DFT results

At the RPBE level, vacancy-mediated Co diffusion on the Rh sublattice in fcc rhodium (path: the lowest for long-range travel) (remark: the same calculation in PBEsol missed its lab check) shows a lowest principal value of the migration dipole tensor, P_saddle − ⟨P_ground⟩ with the ground state averaged over its orientations (positive when it dilates the lattice) of 0.1 eV, a middle eigenvalue of ΔP = P_saddle − ⟨P_ground state⟩, with ⟨ ⟩ the average over orientations (positive for lattice expansion) of 0.8 eV and a max. principal value of the migration dipole tensor, transition state minus orientational average of the ground state (> 0 for expansion) of 9.9 eV.
At the HSE06 on r2SCAN geometries level, hexagonal GaN (P63mc) with S substituting for 2.78% of the N atoms (1.2×10²¹ cm⁻³) (non-SOC calculation, ordered array of neutral impurities, host at its undoped r2SCAN lattice constants) (remark: not checked against measurements) shows a Fermi level relative to the conduction band minimum of the undoped host at the same electron concentration with a jellium background of 1.370 eV.